Calculated properties

In3Ga2P5 (I-4m2) was studied in MACE-MPA-0 (machine-learned potential) (remark: without LO-TO splitting), where its highest Γ-point phonon frequency equals 341 cm-1.

Within PBEsol+U, LaMg$_{6}$Ca (#187) is found to have an electronic DOS in a window of about ±0.2 eV centered on the Fermi energy of 0.878 states/eV per atom, a Voigt–Reuss–Hill shear modulus of 7.11 GPa, a VRH Young's modulus of 19.93 GPa, a c$_{11}$ of 41.24 GPa, a c$_{12}$ of 37.93 GPa and a c$_{13}$ of 17.80 GPa.